First-principles data

Q: What does r²SCAN give for Hf4Ni3Rh [Pmm2] (remark: metallic, and in good metals electrons carry most of the heat)?
A: The B/G is 5.02, the longitudinal wave speed c_L is 4.09 km/s, the transverse wave speed c_T is 1.62 km/s, the average speed of sound is 1.84 km/s, the Debye temperature θ_D is 215 K and the theoretical minimum κ_L is 0.63 W/mK.

Task: estimate the r²SCAN result for CaLaMgNbO6 [Cm, no. 8].
Answer: B/G 1.89, longitudinal wave speed c_L 6.97 km/s, transverse wave speed c_T 3.88 km/s, average speed of sound 4.32 km/s, Debye temperature θ_D 557 K and theoretical minimum κ_L 1.5 W/mK

Task: estimate the r²SCAN result for Ni2Rh3Ir2 [P-1, no. 2] (remark: metallic, and in good metals electrons carry most of the heat).
Answer: B/G 1.87, longitudinal wave speed c_L 5.57 km/s, transverse wave speed c_T 3.11 km/s, average speed of sound 3.46 km/s, Debye temperature θ_D 438 K and theoretical minimum κ_L 1.2 W/mK

Q: What does r²SCAN give for Sc3Rh4Bi [R-3m, no. 166] (remark: metallic, and in good metals electrons carry most of the heat)?
A: The B/G is 7.28, the longitudinal wave speed c_L is 4.26 km/s, the transverse wave speed c_T is 1.45 km/s, the average speed of sound is 1.65 km/s, the Debye temperature θ_D is 191 K and the theoretical minimum κ_L is 0.60 W/mK.